First-principles data

wurtzite GaN, indium–iron defect pair (InGa–FeGa), M$_{tot}$ = 4 μ_B at q = +1, M$_{tot}$ = 5 μ_B at q = 0 by r2SCAN (remark: such barriers missed their lab check, and real ones can be far lower) => classical capture barrier from the configuration-coordinate curves (electron capture at charge +1) 1.37 eV, classical capture barrier from the configuration-coordinate curves (hole capture at charge 0) 0.05 eV